Calculated properties

Q: What does PBEsol ΔSCF on HSE06 geometries give for an O atom (bonded to 1 Si at 1.69 Å and 2 Hf at 2.12 Å; 2.8 Å from the defect's centre; 0.1 Å into the monoclinic HfO2 from the interface) at interstitial H (charge -1; 2.3 Å into the amorphous SiO2 from the interface) in a stack of monoclinic HfO2(001) film on an amorphous SiO2 substrate (remark: atoms' shifts narrowly missed their lab check; one small model of the interface; includes a wider rearrangement of the stack; atoms move off their sites)?
A: The core-level O 1s binding-energy shift (relative to the mean line inside the monoclinic HfO2 without the defect) is 0.48 eV, the initial-state part of the O 1s shift (relative to the mean line inside the monoclinic HfO2 without the defect) is -0.10 eV and the final-state (screening) part of the O 1s shift (relative to the mean line inside the monoclinic HfO2 without the defect) is 0.58 eV.

Q: What does PBEsol ΔSCF on r²SCAN+rVV10 geometries give for an O atom (in C10H14IrO4; bonded to C and Ir; one of 4 alike) of the adsorbed product of the step Si-H* + Ir(acac)3 → Si-Ir(acac)2* + Hacac on Si(100)-(2×1), with one H on each dimer atom (coverage 0.85 per nm²) (remark: not checked against measurements; the product may have lower forms; less sure, as electrons probably drifted into a level that the hole pulls down)?
A: The core-level O 1s binding-energy shift (relative to O bonded to C and Ir in gaseous Ir(acac)3) is -0.18 eV.

Q: What does LAK ΔSCF on r²SCAN geometries give for an O atom (of a hydroxyl; neighbours Ga at 1.88 Å (which has 5 O), Ga at 1.92 Å (5 O); H at 1.012 Å; 1.01 Å from the defect) at interstitial H (charge -1; as a hydroxyl; nearest metals Ga at 2.0 Å, Ga at 2.5 Å, Ga at 2.5 Å, Ga at 3.1 Å and Ga at 3.7 Å) in amorphous Ga2O3 (remark: a learned potential made the glass; metals trap two of the electrons, and in HSE06 such forms are almost never as stable as charge +1; without the cell's charged background, about 0.2 eV higher per unit of positive charge)?
A: The core-level O 1s binding-energy shift (relative to its element's mean in the defect-free film) is -0.07 eV.

Task: estimate the PBEsol ΔSCF on r²SCAN geometries result for O-site F (FO) in rock-salt MgO (charge +1, atom: O with 6 Mg at 2.08 to 2.14 Å, 2.9 Å from the defect) (remark: such values missed their lab check).
Answer: core-level O 1s binding-energy shift (relative to the perfect crystal) 0.47 eV

Task: estimate the r²SCAN ΔSCF on r²SCAN+rVV10 geometries result for an O atom (in MoO2; bonded to Mo; accepting an H bond from O; one of 2 alike) of the adsorbed product of the step O-H* + O-MoO2Cl* → (O)2MoO2* + HCl (earlier: MoO2Cl2 binds at O-H and loses Cl as HCl) on amorphous InGaZnO4 with 6.9 OH per nm² (coverage 0.86 per nm²) (remark: not checked against measurements; one small patch, and a learned potential made the glass; the surface is metastable, as it has a lower form; the product may have lower forms).
Answer: core-level O 1s binding-energy shift (relative to O bonded to Mo in gaseous MoO2Cl2) -3.07 eV, initial-state part of the O 1s shift (relative to O bonded to Mo in gaseous MoO2Cl2) -1.95 eV and final-state (screening) part of the O 1s shift (relative to O bonded to Mo in gaseous MoO2Cl2) -1.12 eV

Task: estimate the r²SCAN ΔSCF result for the In-Sn pair (InZn–SnZn) in wurtzite ZnO [No. 186] (charge +1, atom: O with 2 Zn at 1.97 to 1.99 Å, 1 In at 2.12 Å and 1 Sn at 2.20 Å, 2.1 Å from the defect) (remark: such values missed their lab check).
Answer: core-level O 1s binding-energy shift (relative to the perfect crystal) 0.11 eV, initial-state part of the O 1s shift (relative to the perfect crystal) 0.67 eV and final-state (screening) part of the O 1s shift (relative to the perfect crystal) -0.56 eV

Q: What does LAK ΔSCF on r²SCAN geometries give for an O atom (neighbours Ga at 1.82 Å (which has 4 O), Ga at 1.88 Å (3 O), Zn at 1.94 Å (4 O); 2.79 Å from the defect) at an O vacancy holding one H (charge +1; as H on metal; the missing O was bonded to 2 Ga and 2 Zn; nearest metals Ga at 1.8 Å, Ga at 2.3 Å, Zn at 2.3 Å, Zn at 2.5 Å and Zn at 3.2 Å) in amorphous multicomponent oxide with In, Ga and Zn cations in a mole ratio of 1:3:6 (remark: not checked against measurements; a learned potential made the glass; without the cell's charged background, about 0.2 eV higher per unit of positive charge)?
A: The core-level O 1s binding-energy shift (relative to its element's mean in the defect-free film) is 0.50 eV.

Task: estimate the LAK ΔSCF on r²SCAN geometries result for an O atom (neighbours Zn at 1.89 Å (which has 4 O), Zn at 1.91 Å (4 O), Zn at 2.07 Å (3 O), In at 2.21 Å (7 O); 2.88 Å from the defect) at an O vacancy (charge 0; the missing O was bonded to 1 In and 3 Zn; nearest metals In at 1.5 Å, Zn at 1.5 Å, Zn at 2.4 Å, Zn at 2.9 Å and In at 3.5 Å) in amorphous multicomponent oxide with In, Ga and Zn cations in a mole ratio of 5:1:6 (remark: not checked against measurements; a learned potential made the glass; it may ionize in a larger cell).
Answer: core-level O 1s binding-energy shift (relative to its element's mean in the defect-free film) 0.03 eV

Q: What does HSE06 ΔSCF give for an O atom (bonded to 1 Ga at 1.80 Å, 1 Zn at 1.95 Å and 1 In at 2.14 Å; 3.0 Å from the defect's centre; 1.7 Å into the amorphous In3GaZn2O8 from the interface) at an O vacancy with added F (charge +1; 0.6 Å into the amorphous In3GaZn2O8 from the interface) in a stack of amorphous HfO2/amorphous In3GaZn2O8 heterostructure (remark: atoms' shifts narrowly missed their lab check; one small model of the interface; includes a wider rearrangement of the stack)?
A: The core-level O 1s binding-energy shift (relative to the mean line inside the amorphous In3GaZn2O8 without the defect) is 0.30 eV.

Task: estimate the HSE06 ΔSCF on r²SCAN geometries result for an O atom (neighbours Zn at 2.02 Å (which has 4 O), In at 2.08 Å (5 O), In at 2.12 Å (5 O), In at 2.32 Å (6 O); 2.94 Å from the defect) at an O vacancy holding one H (charge +1; as H on metal; the missing O was bonded to 4 In; nearest metals In at 2.1 Å, In at 2.2 Å, In at 2.8 Å, Zn at 3.2 Å and In at 3.2 Å) in amorphous In-Zn oxide (In:Zn = 1:1) (remark: not checked against measurements; a learned potential made the glass; includes a lasting rearrangement of the glass; without the cell's charged background, about 0.2 eV higher per unit of positive charge).
Answer: core-level O 1s binding-energy shift (relative to its element's mean in the defect-free film) 0.22 eV

Task: estimate the r²SCAN ΔSCF on HSE06 geometries result for an O atom (bonded to 2 Si at 1.63 to 1.67 Å with an angle of 127°; 3.2 Å from the defect's centre; 0.9 Å into the amorphous SiO2 from the interface) at a Si dangling bond (backed by two Si and one Ge) (charge 0; spin moment 1 μB; 0.9 Å into the Si0.75Ge0.25 from the interface) in a stack of SiO2/Si0.75Ge0.25(110) strained to Si (remark: atoms' shifts narrowly missed their lab check; one small model of the interface; the mean of any spin-split line).
Answer: core-level O 1s binding-energy shift (relative to the same atom without the defect) -0.01 eV

Q: What does r²SCAN ΔSCF give for Hf-site Sr (SrHf) in monoclinic HfO2 (charge -2, atom: O with 2 Hf at 1.95 to 2.04 Å and 1 Sr at 2.29 Å, 2.3 Å from the defect) (remark: such values missed their lab check)?
A: The core-level O 1s binding-energy shift (relative to the same site in the perfect crystal) is -1.06 eV, the core-level O 1s binding-energy shift (relative to the mean over O's sites in the perfect crystal) is -1.31 eV, the initial-state part of the O 1s shift (relative to the same site in the perfect crystal) is -1.09 eV and the final-state (screening) part of the O 1s shift (relative to the same site in the perfect crystal) is 0.03 eV.

Q: What does r²SCAN ΔSCF give for an O atom (bonded to 2 Hf at 1.91 to 1.94 Å with an angle of 134°; 3.2 Å into the monoclinic HfO2(001) from the electrode's outer plane) in a stack of monoclinic HfO2(001) between TaN(001) electrodes (remark: atoms' shifts narrowly missed their lab check; one small model of the interface; the stack has a lower, rebuilt form; the shift's zero is unsure by a few tenths of an eV)?
A: The core-level O 1s binding-energy shift (relative to the mean line 3 to 5.5 Å from the metal in the monoclinic HfO2(001)) is -0.74 eV.

Q: What does HSE06 ΔSCF give for an O atom (bonded to 2 Ga at 1.79 to 1.89 Å and 1 In at 2.09 Å; 2.0 Å into the amorphous InGa3Zn2O8 from the interface) in a stack of amorphous HfO2 on amorphous InGa3Zn2O8 (remark: atoms' shifts narrowly missed their lab check; one small model of the interface)?
A: The core-level O 1s binding-energy shift (relative to the mean line inside the amorphous InGa3Zn2O8) is -0.06 eV.

Q: What does HSE06 ΔSCF on r²SCAN+rVV10 geometries give for an O atom (bonded to C, and to Si of the surface) of intact adsorbed hexafluoroacetylacetone (enol) on buckled-dimer Si0.5Ge0.5(100)p(2×2) surface without adsorbates (surface coverage 0.82 nm⁻²) (remark: not checked against measurements; one random arrangement of the alloy)?
A: The core-level O 1s binding-energy shift (relative to O bonded to C in gaseous Hhfac) is -1.66 eV.

Q: What does LAK ΔSCF on r²SCAN geometries give for an O atom (neighbours In at 2.11 Å (which has 6 O), In at 2.12 Å (4 O), In at 2.20 Å (5 O), In at 2.20 Å (6 O); 2.68 Å from the defect) at an O vacancy holding one H (charge +1; as H on metal; the missing O was bonded to 4 In; nearest metals In at 2.2 Å, In at 2.2 Å, In at 2.3 Å, In at 2.3 Å and In at 3.4 Å) in amorphous multicomponent oxide with In, Ga and Zn cations in a mole ratio of 10:1:1 (remark: not checked against measurements; a learned potential made the glass; without the cell's charged background, about 0.2 eV higher per unit of positive charge)?
A: The core-level O 1s binding-energy shift (relative to its element's mean in the defect-free film) is 0.21 eV.

Q: What does r²SCAN ΔSCF give for an O atom (bonded to 1 Ti at 1.79 Å and 2 Al at 1.93 to 1.97 Å; 3.0 Å from the defect's centre; 1.9 Å into the amorphous Al2O3 from the electrode's outer plane) at O on N's site (in the electrode's outer plane) in a stack of TiN(001)/a-Al2O3/TiN(001) MIM structure with 5.2 added oxygen atoms per nm² (remark: atoms' shifts narrowly missed their lab check; one small model of the interface; the stack has a lower, rebuilt form; the shift's zero is unsure by a few tenths of an eV)?
A: The core-level O 1s binding-energy shift (relative to the mean line 3 to 5.5 Å from the metal in the amorphous Al2O3 without the defect) is -0.69 eV.

Q: What does LAK ΔSCF on r²SCAN geometries give for an O atom (neighbours Ga at 1.90 Å (which has 5 O), Zn at 1.91 Å (5 O), In at 2.08 Å (5 O); 2.57 Å from the defect) at an O vacancy (charge +2; the missing O was bonded to 3 In and 1 Zn; nearest metals In at 2.4 Å, In at 2.5 Å, In at 2.6 Å, Zn at 2.8 Å and In at 3.5 Å) in amorphous In-Ga-Zn oxide (In:Ga:Zn = 3:1:2) (remark: not checked against measurements; a learned potential made the glass; without the cell's charged background, about 0.2 eV higher per unit of positive charge)?
A: The core-level O 1s binding-energy shift (relative to its element's mean in the defect-free film) is 0.04 eV.

Q: What does PBEsol ΔSCF on r²SCAN geometries give for an O atom (bonded to 3 Ti at 2.05 to 2.36 Å and 1 Hf at 2.08 Å; 2.1 Å from the defect's centre; 1.3 Å outside the electrode's outer plane that the polarization points towards) at interstitial H (2.5 Å into the orthorhombic Hf0.5Zr0.5O2 from the electrode's outer plane that the polarization points towards) in a stack of TiN(111)/orthorhombic Hf0.5Zr0.5O2/TiN(111) stack with 5.6 additional O atoms per nm² (remark: atoms' shifts narrowly missed their lab check; one small model of the interface; the oxide has a head-to-head domain wall)?
A: The core-level O 1s binding-energy shift (relative to the same atom without the defect) is -0.45 eV, the initial-state part of the O 1s shift (relative to the same atom without the defect) is -0.40 eV and the final-state (screening) part of the O 1s shift (relative to the same atom without the defect) is -0.05 eV.

Q: What does r²SCAN ΔSCF on r²SCAN+rVV10 geometries give for an O atom (in a molecule with no bond to the surface; bonded to H and C; donating an H bond to N) of intact adsorbed HCOOH on amorphous Si3N4 surface with 4.3 NH2 and 4.3 NH groups per nm² (surface coverage 0.86 nm⁻²) (remark: not checked against measurements; one small patch, and a learned potential made the glass; the surface is metastable, as it has a lower form)?
A: The core-level O 1s binding-energy shift (relative to O bonded to H and C in gaseous HCOOH) is -3.69 eV, the initial-state part of the O 1s shift (relative to O bonded to H and C in gaseous HCOOH) is -1.72 eV and the final-state (screening) part of the O 1s shift (relative to O bonded to H and C in gaseous HCOOH) is -1.97 eV.

Q: What does PBEsol ΔSCF on HSE06 geometries give for an O atom (bonded to 2 Hf at 2.08 to 2.23 Å and 2 Zr at 2.14 to 2.27 Å; 2.6 Å from the defect's centre; 5.1 Å into the orthorhombic Hf0.5Zr0.5O2 from the interface) at an O vacancy (charge +2; 5.7 Å into the orthorhombic Hf0.5Zr0.5O2 from the interface) in a stack of amorphous SiO2 with an orthorhombic Hf0.5Zr0.5O2(100) overlayer (remark: atoms' shifts narrowly missed their lab check; one small model of the interface; the alloy is an ordered stand-in; atoms move off their sites; the defect has rebonded away from its first site)?
A: The core-level O 1s binding-energy shift (relative to the same atom without the defect) is 0.35 eV, the initial-state part of the O 1s shift (relative to the same atom without the defect) is 0.35 eV and the final-state (screening) part of the O 1s shift (relative to the same atom without the defect) is 0.00 eV.

Task: estimate the LAK ΔSCF on r²SCAN geometries result for an O atom (neighbours Ga at 1.90 Å (which has 3 O), Zn at 1.94 Å (4 O), In at 2.13 Å (5 O); 1.94 Å from the defect) at an O vacancy (charge 0; the missing O was bonded to 2 In, 1 Ga and 1 Zn; nearest metals Ga at 1.6 Å, In at 1.7 Å, Zn at 2.1 Å, In at 2.5 Å and In at 3.5 Å) in amorphous multicomponent oxide with In, Ga and Zn cations in a mole ratio of 2:3:1 (remark: not checked against measurements; a learned potential made the glass).
Answer: core-level O 1s binding-energy shift (relative to its element's mean in the defect-free film) -0.39 eV

Task: estimate the r²SCAN ΔSCF result for Si-site Zr (ZrSi) in alpha-quartz SiO2 [No. 154] (charge 0, atom: O with 2 Si at 1.62 to 1.63 Å, 3.4 Å from the defect) (remark: such values missed their lab check).
Answer: core-level O 1s binding-energy shift (relative to the perfect crystal) 0.10 eV, initial-state part of the O 1s shift (relative to the perfect crystal) 0.18 eV and final-state (screening) part of the O 1s shift (relative to the perfect crystal) -0.08 eV

Task: estimate the RPBE ΔSCF on r²SCAN+rVV10 geometries result for an O atom (bonded to H and C, and to Si of the surface) of intact adsorbed iPrOH on clean Si-Co-Si trilayer-terminated CoSi2(111) (surface coverage 0.91 nm⁻²) (remark: not checked against measurements).
Answer: core-level O 1s binding-energy shift (relative to O bonded to H and C in gaseous iPrOH, after adding the adsorbate-free surface's work function) 0.58 eV

Task: estimate the LAK ΔSCF on r²SCAN geometries result for an O atom (neighbours In at 2.16 Å (which has 5 O), In at 2.17 Å (6 O), In at 2.28 Å (4 O), In at 2.59 Å (5 O); 3.4 Å from the defect) at an O vacancy (charge 0; the missing O was bonded to 2 In and 2 Ga; nearest metals In at 2.1 Å, In at 2.1 Å, Ga at 2.1 Å, Ga at 2.4 Å and In at 3.5 Å) in amorphous In-Ga-Zn oxide (In:Ga:Zn = 3:2:1) (remark: not checked against measurements; a learned potential made the glass).
Answer: core-level O 1s binding-energy shift (relative to its element's mean in the defect-free film) -1.25 eV

Q: What does HSE06 ΔSCF give for an O atom (bonded to 2 Si at 1.63 to 1.66 Å with an angle of 140°; 3.9 Å from the defect's centre; 0.8 Å into the amorphous SiO2 from the interface) at a Si dangling bond (backed by three Si, a centre of the Pb family) (charge 0; spin moment 1 μB; 0.9 Å into the Si from the interface) in a stack of SiO2 layer on the (111) surface of silicon (remark: atoms' shifts narrowly missed their lab check; one small model of the interface; the mean of any spin-split line)?
A: The core-level O 1s binding-energy shift (relative to the same atom without the defect) is -0.02 eV.

Q: What does PBEsol ΔSCF on r²SCAN geometries give for an oxygen divacancy (VO–VO) in tetragonal rutile SnO2 (charge +2, atom: O with 3 Sn at 2.04 to 2.09 Å, 2.8 Å from the defect) (remark: such values missed their lab check)?
A: The core-level O 1s binding-energy shift (relative to the perfect crystal) is 0.77 eV.

Task: estimate the r²SCAN ΔSCF result for an O atom (neighbours In at 2.02 Å (which has 4 O), In at 2.06 Å (6 O), In at 2.10 Å (5 O); 2.45 Å from the defect) at an O vacancy holding one H (charge +1; as H on metal; the missing O was bonded to 4 In; nearest metals In at 2.0 Å, In at 2.5 Å, In at 2.6 Å, In at 3.0 Å and In at 3.7 Å) in In2O3 (amorphous) (remark: not checked against measurements; a learned potential made the glass; without the cell's charged background, about 0.2 eV higher per unit of positive charge).
Answer: core-level O 1s binding-energy shift (relative to its element's mean in the defect-free film) 0.34 eV

Task: estimate the PBEsol ΔSCF on r²SCAN+rVV10 geometries result for an O atom (bonded to C, and to W of the surface) of intact adsorbed CO on bare W(110) (coverage 0.88 per nm²) (remark: not checked against measurements).
Answer: core-level O 1s binding-energy shift (relative to O bonded to C in gaseous CO, after adding the adsorbate-free surface's work function) -6.67 eV

Q: What does RPBE ΔSCF on r²SCAN+rVV10 geometries give for an O atom (in C6H15O3Si; bonded to C and Si, and to Ir of the surface) of reacted Si(OEt)4 (split into C6H15O3Si (on Ir and O) and C2H5O (on Ir)) on (111) surface of iridium with 25% of its fcc hollows occupied by oxygen in a 2×2 superstructure (surface coverage 0.98 nm⁻²) (remark: not checked against measurements; other products may be lower)?
A: The core-level O 1s binding-energy shift (relative to O bonded to C and Si in gaseous Si(OEt)4, after adding the adsorbate-free surface's work function) is -0.15 eV.

Task: estimate the HSE06 ΔSCF result for an O atom (bonded to 3 Al at 1.80 to 1.98 Å; 4.7 Å from the defect's centre; 1.2 Å into the amorphous Al2O3 from the interface) at an O vacancy (charge +2; 2.0 Å into the amorphous Al2O3 from the interface) in a stack of amorphous Al2O3/amorphous InGaZnO4 heterostructure (remark: atoms' shifts narrowly missed their lab check; one small model of the interface; includes a wider rearrangement of the stack; the band offset between the layers probably has the wrong sign; not converged with the cell's size).
Answer: core-level O 1s binding-energy shift (relative to the mean line inside the amorphous InGaZnO4 without the defect) 1.24 eV

Task: estimate the r²SCAN ΔSCF result for an O atom (neighbours Ga at 1.86 Å (which has 4 O), In at 2.10 Å (5 O), In at 2.27 Å (6 O); 2.73 Å from the defect) at an O vacancy (charge +2; the missing O was bonded to 1 In, 1 Ga and 2 Zn; nearest metals Zn at 2.0 Å, Zn at 2.3 Å, In at 2.6 Å, Ga at 2.9 Å and Ga at 3.2 Å) in amorphous In-Ga-Zn oxide (In:Ga:Zn = 5:1:3) (remark: not checked against measurements; a learned potential made the glass; includes a lasting rearrangement of the glass; without the cell's charged background, about 0.2 eV higher per unit of positive charge).
Answer: core-level O 1s binding-energy shift (relative to its element's mean in the defect-free film) -0.16 eV